With HSE06+D3, we obtain for a sheet of La2SeF2Cl2 (R-3m) (2 layers) a VBM depth below vacuum of 7.36 eV.
Calculations on a (110) slab of RbCs₂AsF₆ (No. 225) (6.6 Å slab) with r2SCAN yield a VBM depth below vacuum of 5.29 eV.
Calculations on a (010) slab of Pb₃S₂Se (No. 15) (12.7 Å slab) with sX-LDA yield a VBM depth below vacuum of 5.03 eV.
Calculations on a (010) film of SrNiF4 (about 7 Å thick (on the ordered crystal's own axes), with Cl for the outermost F) with PBEsol yield a VBM depth below vacuum of 6.51 eV.
Calculations on a film with its surfaces parallel to the (001) planes of NbRhO₄ (thickness ≈ 13 Å, indices referred to the ordered cell, S substituted for the outermost O) with r2SCAN yield a VBM depth below vacuum of 5.93 eV.
Calculations on a (010) slab of ReMn₃O₆ (No. 14) (5.2 Å slab) with r2SCAN+rVV10 (remark: not the ground state) yield a VBM depth below vacuum of 4.79 eV.
Calculations on a film with its surfaces parallel to the (100) planes of In₄RbI₅ (approximately 11 Å thick, {310} in cubic notation) with HSE06 yield a VBM depth below vacuum of 4.88 eV.
With r2SCAN, we obtain for a (11-20) slab of Sn₂MgAs₂ (No. 166) (8.1 Å slab) a VBM depth below vacuum of 4.72 eV.